With DFT (r2SCAN), we obtain for Al2O3 (aluminum oxide) (R-3c) (corundum-type structure, in tension along [2-1-10], other stresses relaxed) (remark: past the first instability in r2SCAN) a strain energy (at 15% tensile strain) of 199.0 meV/atom, a strain energy (at 17.5% tensile strain) of 252.2 meV/atom and a strain energy (at 20% tensile strain) of 304.6 meV/atom.
Calculations on WSi2 (tungsten disilicide) (I4/mmm) (C11b structure, in biaxial tension in (110), equal strains in the plane, free along its normal) with DFT (r2SCAN) (remark: past the first instability in r2SCAN) yield a strain energy (at 10% biaxial strain) of 365.1 meV/atom, a strain energy (at 12% biaxial strain) of 490.8 meV/atom, a strain energy (at 14% biaxial strain) of 623.1 meV/atom, a strain energy (at 16% biaxial strain) of 758.4 meV/atom and a strain energy (at 18% biaxial strain) of 891.8 meV/atom.
Calculations on NiSi (nickel monosilicide) (Pnma) (MnP-type structure, axes b < a < c, in tension along [101], other stresses relaxed) with DFT (r2SCAN) yield a strain energy (at 1% tensile strain) of 0.6 meV/atom, a strain energy (at 2.5% tensile strain) of 4.0 meV/atom, a strain energy (at 3.1% tensile strain) of 6.2 meV/atom and a strain energy (at 3.8% tensile strain) of 8.9 meV/atom.
With DFT (r2SCAN), we obtain for CdTe (cadmium telluride) (F-43m) (in shear on (111) along [1-10], other stresses relaxed) a strain energy (at 40.2% shear strain) of 138.2 meV/atom and a strain energy (at 42% shear strain) of 146.3 meV/atom.